Calculated properties

VTiGe (P-62m) by r²SCAN => volume per atom 15.1 Å³/atom